crystal; symmetry; case; functional; remark; result
KSmSe₂; R3̄m; +2% strain along [112̄0], no Poisson relaxation; DFT (PBEsol); -; "mean distance to the nearest neighbour 3.011 Å; shortest distance from K to its first shell of neighbours 3.304 Å; longest distance from K to its first shell of neighbours 3.343 Å"
SiSn; P-3m1; +2% uniaxial strain along [11-20], other dimensions held; hybrid DFT (HSE06); -; "mean distance to the nearest neighbour 2.543 Å; shortest distance from Si to its first shell of neighbours 2.348 Å; longest distance from Si to its first shell of neighbours 2.625 Å"
Lu3MnFeSb3O14; R-3m; on the lattice of La3MnFeSb3O14; DFT (r2SCAN); -; "mean distance to the nearest neighbour 2.068 Å; mean distance from the Lu site to its 8 nearest neighbours 2.486 Å"
TaC₂; P6/mmm; keeping the TaB₂ lattice; DFT (r2SCAN); -; "mean distance to the nearest neighbour 2.002 Å; mean distance from the C site to its 3 nearest neighbours 1.786 Å"
Fe₅Ir₄; I4/mmm; +1.2% shear deformation between [110] and [001]; DFT (PBEsol); not the ground state; "mean distance to the nearest neighbour 2.541 Å; shortest distance from Fe to its first shell of neighbours 2.516 Å; longest distance from Fe to its first shell of neighbours 2.638 Å"
Zr₂CoNi₃Ge₃; Amm2; (001) plane strained biaxially by +2%, remaining dimensions unchanged; DFT (r2SCAN); -; "mean distance to the nearest neighbour 2.502 Å; shortest distance from Ni to its first shell of neighbours 2.405 Å; longest distance from Ni to its first shell of neighbours 2.949 Å"
Gd₂CN₂O₂; P3̄m1; (0001) plane strained biaxially by +1.5%, remaining dimensions unchanged; DFT (PBEsol); -; "mean distance to the nearest neighbour 1.834 Å; shortest distance from C to its first shell of neighbours 1.236 Å; longest distance from C to its first shell of neighbours 1.236 Å"
TiSiSe; P4/nmm; on the lattice of ZrSiSe; DFT (PBEsol); -; "mean distance to the nearest neighbour 2.665 Å; mean distance from the Ti site to its 9 nearest neighbours 2.783 Å"